First-principles data

La1 O12 Sb5 (space group R-3m, rhombohedral), Vac_O defect, Wyckoff site 18h, x = 0.13, y = 0.87, z = 0.72, growth conditions giving the lowest defect formation energy / r2SCAN with HSE06 band edges (remark: further charges may be stable) / charge-state +2 formation energy (EF at the VB maximum): -2.33 eV / charge-state +1 formation energy (EF at the VB maximum): -0.14 eV / charge-state 0 formation energy (EF at the VB maximum): 1.41 eV / charge-state -1 formation energy (EF at the VB maximum): 5.29 eV / charge-state -2 formation energy (EF at the VB maximum): 9.75 eV
monoclinic GaAlO3 (space group C2/m), Cr on Ga's site, in the growth that favours it most / r2SCAN with HSE06 band edges / charge-state +3 formation energy (EF at the VB maximum): -2.42 eV / charge-state +2 formation energy (EF at the VB maximum): -2.25 eV / charge-state +1 formation energy (EF at the VB maximum): -1.25 eV / charge-state 0 formation energy (EF at the VB maximum): 1.59 eV / charge-state -1 formation energy (EF at the VB maximum): 6.18 eV